First-principles data

Crystal, System, Method, Remark, NQCC C_Q for Ga-71 [MHz]
amorphous InGaZnO4 generated with a cooling rate of 270 K/ps, "Ga atom (bonded to 4 O; to 5 O without the defect; 3.90 Å from the defect) at an O vacancy (charge +2; the missing O was bonded to 1 In, 1 Ga and 1 Zn; nearest metals Zn at 1.7 Å, In at 2.1 Å, Ga at 2.9 Å, Zn at 3.2 Å and Zn at 3.5 Å)", LAK on r2SCAN geometries, "such values missed their lab check; a learned potential made the glass; includes a lasting rearrangement of the glass; the sign means little, as η is near 1", 24.2